Q: What does PBE+D3(BJ) give for WMoS4 in C2/m, No. 12 (biaxial ε_∥ = +1%, (100) plane) (remark: doubtful)?
A: The conduction-band effective mass is 0.62 mₑ.

Task: estimate the DFT-PBEsol result for RbLiF2 in C2/c (+0.8% uniaxial strain along [100]).
Answer: conduction-band effective mass 0.54 mₑ

Q: What does GLLB-SC give for SiO2 in P6222 (+1% uniaxial strain along [1-100])?
A: The conduction-band effective mass is 0.57 mₑ.
Measurements on SiO2 (amorphous) find an electron mass of 0.5 m_e (film, tunnelling effective mass, thermally grown thin oxide, Fowler-Nordheim tunnelling).

Q: What does PBEsol+D3 give for Al2InN3 in P-3m1 (+1% biaxial strain in the (0001) plane)?
A: The conduction-band effective mass is 0.34 mₑ.